Computed values

hexagonal ordered Al0.25In0.75 in P63/mmc, hexagonal | HSE06 (remark: doubtful: the cell and its end members may not have kept one structure) | mixing energy relative to Al and In in the P63/mmc structure 113.2 meV atom⁻¹